Simulation summary

PET-OMat-S (machine-learned potential) predicts that GaYSc$_2$N$_4$ (R3m) has a bulk modulus B$_0$ of 179 GPa.
r2SCAN+D3(BJ) gives Ca8SeSTe6 (Pmm2) an electron band mass of 0.53 mₑ.
GAM predicts that IrSiSe (P2$_1$/c) has a reciprocal of the direction-averaged inverse hole effective mass of 0.323 mₑ.
AM05 gives ZrSn5N8 (R-3m) a volume of 13 Å^3/atom.